Calculated properties

amorphous InZnO_x (In/Zn = 2/1), In atom (bonded to 5 O; to 6 O without the defect; 2.39 Å from the defect) at an O vacancy (charge 0; the missing O was bonded to 4 In; nearest metals In at 1.7 Å, In at 2.4 Å, In at 2.5 Å, In at 2.8 Å and Zn at 3.7 Å) / r2SCAN (remark: such values missed their lab check, which had only other elements; a learned potential made the glass; includes a lasting rearrangement of the glass) / indium-115 quadrupolar coupling C_Q: -71 MHz / η (EFG): 0.15
amorphous InZnO_x (In/Zn = 5/1), In atom (bonded to 5 O; 3.96 Å from the defect) at interstitial H (charge -1; as H on metal; nearest metals In at 1.7 Å, In at 2.5 Å, In at 3.1 Å, In at 3.3 Å and In at 3.4 Å) / HSE06 on r²SCAN geometries (remark: such values missed their lab check, which had only other elements; a learned potential made the glass; usually not the lowest form at this charge; includes a lasting rearrangement of the glass) / indium-115 quadrupolar coupling C_Q: 282 MHz
amorphous In2O3 (a-In2O3), In atom (bonded to 5 O at 2.06 to 2.41 Å), melt-quench model no. 6, without defects / r2SCAN (remark: such values missed their lab check, which had only other elements; a learned potential made the glass) / indium-115 quadrupolar coupling C_Q: 231 MHz / η (EFG): 0.10
amorphous InGaZnO_x (In/Ga/Zn molar ratio 2/3/1), In atom (bonded to 6 O at 2.10 to 2.30 Å), melt-quench model no. 8, without defects / r2SCAN (remark: such values missed their lab check, which had only other elements; a learned potential made the glass) / indium-115 quadrupolar coupling C_Q: -146 MHz / η (EFG): 0.43
amorphous InGaZnO_x (In/Ga/Zn molar ratio 1/4/1), In atom (bonded to 6 O; 2.82 Å from the defect) at interstitial H (charge +1; as a hydroxyl; nearest metals Ga at 2.3 Å, In at 2.8 Å, Ga at 3.0 Å, Zn at 3.1 Å and Ga at 3.2 Å) / r2SCAN (remark: such values missed their lab check, which had only other elements; a learned potential made the glass; includes a lasting rearrangement of the glass) / indium-115 quadrupolar coupling C_Q: 281 MHz / η (EFG): 0.63
amorphous InGaZnO_x (In/Ga/Zn molar ratio 5/1/3), In atom (bonded to 5 O; 3.53 Å from the defect) at an O vacancy (charge +2; the missing O was bonded to 3 In and 1 Zn; nearest metals Zn at 2.2 Å, In at 2.4 Å, In at 2.5 Å, In at 2.6 Å and In at 3.0 Å) / LAK on r²SCAN geometries (remark: such values missed their lab check, which had only other elements; a learned potential made the glass) / indium-115 quadrupolar coupling C_Q: 153 MHz
amorphous InZnO_x (In/Zn = 1/1), In atom (bonded to 6 O; 3.76 Å from the defect) at an O vacancy with one H 4.6 Å away (charge -1; as H on metal; the missing O was bonded to 3 In and 1 Zn; the metals nearest to the vacant site are In at 1.7 Å, In at 2.3 Å, In at 2.5 Å, In at 2.5 Å and Zn at 3.5 Å) / LAK on r²SCAN geometries (remark: such values missed their lab check, which had only other elements; a learned potential made the glass; it may ionize in a larger cell; metals trap two of the electrons, and in HSE06 such forms are almost never as stable as charge +1) / indium-115 quadrupolar coupling C_Q: 234 MHz
amorphous InGaO_x (In/Ga = 3/1), In atom (bonded to 5 O at 2.04 to 2.19 Å), melt-quench model no. 5, without defects / r2SCAN (remark: such values missed their lab check, which had only other elements; a learned potential made the glass; the sign means little, as η is near 1) / indium-115 quadrupolar coupling C_Q: 183 MHz / η (EFG): 0.95
amorphous InGaZnO_x (In/Ga/Zn molar ratio 3/2/1), In atom (bonded to 6 O; to 5 O without the defect; 2.52 Å from the defect) at interstitial H (charge +1; as a hydroxyl; nearest metals In at 2.5 Å, Zn at 2.5 Å, Zn at 2.8 Å, In at 2.9 Å and In at 3.0 Å) / r2SCAN (remark: such values missed their lab check, which had only other elements; a learned potential made the glass) / indium-115 quadrupolar coupling C_Q: 176 MHz / η (EFG): 0.88
amorphous InGaZnO_x (In/Ga/Zn molar ratio 1/3/2), In atom (bonded to 6 O; 3.16 Å from the defect) at interstitial H (charge -1; as H on metal; nearest metals Ga at 1.6 Å, Zn at 1.8 Å, Ga at 3.1 Å, In at 3.2 Å and Ga at 3.3 Å) / r2SCAN (remark: such values missed their lab check, which had only other elements; a learned potential made the glass; usually not the lowest form at this charge) / indium-115 quadrupolar coupling C_Q: -352 MHz / η (EFG): 0.40
amorphous In-Ga oxide (In:Ga = 1:1), In atom (bonded to 5 O; 3.39 Å from the defect) at an O vacancy with one H 3.0 Å away (charge +1; as H on metal; the missing O was bonded to 2 In and 2 Ga; the metals nearest to the vacant site are In at 2.2 Å, Ga at 2.4 Å, Ga at 2.4 Å, In at 2.8 Å and Ga at 3.4 Å) / LAK on r²SCAN geometries (remark: such values missed their lab check, which had only other elements; a learned potential made the glass) / indium-115 quadrupolar coupling C_Q: -170 MHz
amorphous InGaZnO_x (In/Ga/Zn molar ratio 3/1/1), In atom (bonded to 6 O at 2.15 to 2.28 Å), melt-quench model no. 5, without defects / HSE06 on r²SCAN geometries (remark: such values missed their lab check, which had only other elements; a learned potential made the glass) / indium-115 quadrupolar coupling C_Q: -130 MHz
amorphous In-Ga-Zn oxide (In:Ga:Zn = 4:1:1), In atom (bonded to 6 O; 3.97 Å from the defect) at interstitial H (charge +1; as a hydroxyl; nearest metals Zn at 2.5 Å, In at 2.6 Å, In at 2.6 Å, In at 3.3 Å and Zn at 3.4 Å) / r2SCAN (remark: such values missed their lab check, which had only other elements; a learned potential made the glass; the sign means little, as η is near 1) / indium-115 quadrupolar coupling C_Q: 236 MHz / η (EFG): 0.92
amorphous InZnO_x (In/Zn = 1/5), In atom (bonded to 5 O at 2.06 to 2.37 Å), melt-quench model no. 4, without defects / HSE06 on r²SCAN geometries (remark: such values missed their lab check, which had only other elements; a learned potential made the glass) / indium-115 quadrupolar coupling C_Q: -271 MHz
amorphous InGaZnO_x (In/Ga/Zn molar ratio 2/1/2), In atom (bonded to 6 O; 3.04 Å from the defect) at interstitial H (charge +1; as a hydroxyl; nearest metals Zn at 2.4 Å, Zn at 2.5 Å, Zn at 2.5 Å, In at 2.6 Å and In at 3.0 Å) / HSE06 on r²SCAN geometries (remark: such values missed their lab check, which had only other elements; a learned potential made the glass; includes a lasting rearrangement of the glass) / indium-115 quadrupolar coupling C_Q: 190 MHz
amorphous InGaZnO_x (In/Ga/Zn molar ratio 4/2/3), In atom (with a share of the trapped electrons; neighbours O at 2.15, 2.16 and 2.20 Å; nearest metal In at 2.88 Å; 2.01 Å from the defect) at an O vacancy with one H 2.8 Å away (charge -1; as H on metal; the missing O was bonded to 3 In; the metals nearest to the vacant site are In at 1.9 Å, In at 2.0 Å, In at 2.5 Å, In at 3.1 Å and In at 3.2 Å) / LAK on r²SCAN geometries (remark: such values missed their lab check, which had only other elements; a learned potential made the glass; metals trap two of the electrons, and in HSE06 such forms are almost never as stable as charge +1; the sign means little, as η is near 1) / indium-115 quadrupolar coupling C_Q: -260 MHz / η (EFG): 0.83
amorphous InGaO_x (In/Ga = 1/2), In atom (bonded to 6 O at 2.10 to 2.36 Å), melt-quench model no. 7, without defects / HSE06 on r²SCAN geometries (remark: such values missed their lab check, which had only other elements; a learned potential made the glass) / indium-115 quadrupolar coupling C_Q: 262 MHz
amorphous InGaZnO_x (In/Ga/Zn molar ratio 1/2/1), In atom (bonded to 4 O at 2.02 to 2.06 Å), melt-quench model no. 6, without defects / HSE06 on r²SCAN geometries (remark: such values missed their lab check, which had only other elements; a learned potential made the glass) / indium-115 quadrupolar coupling C_Q: -191 MHz
amorphous InGaZnO_x (In/Ga/Zn molar ratio 10/1/1), In atom (bonded to 6 O; 3.79 Å from the defect) at two interstitial H from a split H2 (charge 0; as one H on metal and a hydroxyl; the metals nearest to either H are In at 1.9 Å, In at 2.0 Å, In at 2.5 Å, In at 2.6 Å and In at 2.7 Å) / HSE06 on r²SCAN geometries (remark: such values missed their lab check, which had only other elements; a learned potential made the glass) / indium-115 quadrupolar coupling C_Q: 335 MHz
amorphous InZnO_x (In/Zn = 1/2), In atom (bonded to 5 O; to 6 O without the defect; 2.61 Å from the defect) at an O vacancy (charge 0; the missing O was bonded to 2 In and 2 Zn; nearest metals Zn at 2.1 Å, Zn at 2.2 Å, In at 2.3 Å, In at 2.6 Å and Zn at 3.3 Å) / LAK on r²SCAN geometries (remark: such values missed their lab check, which had only other elements; a learned potential made the glass) / indium-115 quadrupolar coupling C_Q: 217 MHz
a-InGaZnO4 at a low density of 4.75 g/cm³, In atom (with a share of the trapped electrons; neighbours O at 2.14, 2.16 and 2.18 Å; nearest metal In at 2.96 Å; 3.56 Å from the defect) at interstitial H (charge -1; as a hydroxyl; nearest metals In at 2.5 Å, Zn at 2.7 Å, Zn at 2.7 Å, In at 3.6 Å and Ga at 3.6 Å) / LAK on r²SCAN geometries (remark: such values missed their lab check, which had only other elements; a learned potential made the glass; metals trap two of the electrons, and in HSE06 such forms are almost never as stable as charge +1) / indium-115 quadrupolar coupling C_Q: -211 MHz / η (EFG): 0.66
amorphous In-Ga-Zn oxide (In:Ga:Zn = 5:1:6), In atom (bonded to 6 O; to 5 O without the defect; 3.78 Å from the defect) at an O vacancy with one H 2.5 Å away (charge -1; as H on metal; the missing O was bonded to 3 In; the metals nearest to the vacant site are In at 1.9 Å, In at 2.2 Å, In at 2.4 Å, In at 2.5 Å and Ga at 3.6 Å) / HSE06 on r²SCAN geometries (remark: such values missed their lab check, which had only other elements; a learned potential made the glass; it may ionize in a larger cell; metals trap two of the electrons, and in HSE06 such forms are almost never as stable as charge +1; includes a lasting rearrangement of the glass) / indium-115 quadrupolar coupling C_Q: -134 MHz
amorphous InGaO_x (In/Ga = 1/5), In atom (bonded to 6 O; 3.57 Å from the defect) at interstitial H (charge -1; as H on metal; nearest metals Ga at 1.5 Å, Ga at 2.7 Å, Ga at 2.8 Å, Ga at 2.9 Å and Ga at 3.1 Å) / LAK on r²SCAN geometries (remark: such values missed their lab check, which had only other elements; a learned potential made the glass; usually not the lowest form at this charge) / indium-115 quadrupolar coupling C_Q: 274 MHz
amorphous InGaZnO_x (In/Ga/Zn molar ratio 1/1/2), In atom (bonded to 5 O; 3.31 Å from the defect) at an O vacancy (charge +2; the missing O was bonded to 4 In; nearest metals In at 2.3 Å, In at 2.4 Å, In at 2.4 Å, Zn at 2.8 Å and In at 3.3 Å) / r2SCAN (remark: such values missed their lab check, which had only other elements; a learned potential made the glass; includes a lasting rearrangement of the glass) / indium-115 quadrupolar coupling C_Q: -166 MHz / η (EFG): 0.53